Simulation summary

CoRuP2 (P21) was studied in DFT-r2SCAN, where its cell volume per atom equals 12.5 Å³/atom.